Simulation summary

| Compound | Symmetry | Case | Method | Result |
|---|---|---|---|---|
| BaAsF | Cmcm | +2% biaxial strain in the (001) plane | HSEsol+SOC | computed band gap E_g 0.0 eV |
| rhombohedral Hf1 Na2 O6 W1 | R-3, rhombohedral | - | LDA | formation energy from the elements -3.0 eV/atom |